Calculated properties

## one Mo atom on free-standing monolayer GaS with one S vacancy in the upper face, where it lands from below
r²SCAN+rVV10 results
Bader charge on the Mo atom: 0.79 e
m_Hirshfeld(Mo): 4.33 Bohr magnetons
total magnetization: 4 Bohr magnetons
nearest-neighbour Mo–S distance: 2.57 Å

## 2H-MoS2 (space group P63/mmc, no. 194), F substitutional on S, 2H polytype, at the measured lattice, charge -1, atom: Mo with 1 F at 2.16 Å and 5 S at 2.39 to 2.41 Å, 2.2 Å from the defect
DFT-r2SCAN results
ground-state partial charge on molybdenum from Bader analysis: 1.32 e
shift in the QTAIM atomic charge of Mo from its value in the defect-free crystal: 0.06 e